First-principles data

Hf₂Se₃(0001) (P6₃/mmc, No. 194), slab: large / learned potential, on a structure that it relaxed and DFT didn't / E_ads(O) from an ML potential on its own relaxed geometry without DFT relaxation -0.68 eV
Y₂Ge₅(110) (Pmmn, No. 59), slab: large / learned potential, on a structure that it relaxed and DFT didn't / E_ads(O) from an ML potential on its own relaxed geometry without DFT relaxation -1.11 eV
Co₅Pt₆Si(0001) (P3̄m1, No. 164), slab: large / learned potential, on a structure that it relaxed and DFT didn't / E_ads(O) from an ML potential on its own relaxed geometry without DFT relaxation 1.63 eV
CrTi2O6 (Cmmm), (100) surface / learned potential, on a structure that it relaxed and DFT didn't / E_ads(O) from an ML potential on its own relaxed geometry without DFT relaxation 3.72 eV / E_ads(Cl) from an ML potential on its own relaxed geometry without DFT relaxation 0.40 eV / ΔΔE_ads(O − Cl) with both relaxation and energies from a machine-learning interatomic potential and no DFT relaxation 3.32 eV
CsTi₃W₄Si₁₄N₂₈(0001) (P6̄, No. 174), slab: large / learned potential, on a structure that it relaxed and DFT didn't / E_ads(O) from an ML potential on its own relaxed geometry without DFT relaxation 1.58 eV
LiNi₃O₄(100) (Pm3̄m, No. 221) / learned potential, on a structure that it relaxed and DFT didn't / E_ads(O) from an ML potential on its own relaxed geometry without DFT relaxation 3.40 eV / E_ads(Cl) from an ML potential on its own relaxed geometry without DFT relaxation 0.35 eV / ΔΔE_ads(O − Cl) with both relaxation and energies from a machine-learning interatomic potential and no DFT relaxation 3.05 eV
Mn₃V₃O₈(001) (P1̄, No. 2) / learned potential, on a structure that it relaxed and DFT didn't / E_ads(O) from an ML potential on its own relaxed geometry without DFT relaxation 0.11 eV / CO adsorption energy from a machine learning potential (structure relaxed with that potential, not DFT) -0.77 eV / adsorption energy difference (O minus CO) from a machine-learning interatomic potential at its own optimized geometry without DFT reoptimization 0.88 eV
Hg₃MoTe₂(0001) (P6̄m2, No. 187), slab: large / learned potential, on a structure that it relaxed and DFT didn't / E_ads(O) from an ML potential on its own relaxed geometry without DFT relaxation 2.71 eV / OOH adsorption energy from a machine learning potential (structure relaxed with that potential, not DFT) 4.88 eV / adsorption energy difference (O minus OOH) from a machine-learning interatomic potential at its own optimized geometry without DFT reoptimization -2.17 eV